Computed values

Pt2AgSe3 (space group P-3m1), neutral Se-on-Pt antisite (6-fold site), 36-atom cell by HSE → calculated largest gap near EF 0.309 eV, calculated energy separation between the highest filled and lowest empty states 0.309 eV
monocalcium aluminate (space group P21/m), zirconium incorporated on the calcium sublattice, 1 of 4 replaced by DFT-LDA → calculated largest gap near EF 3.875 eV, calculated energy separation between the highest filled and lowest empty states 0.136 eV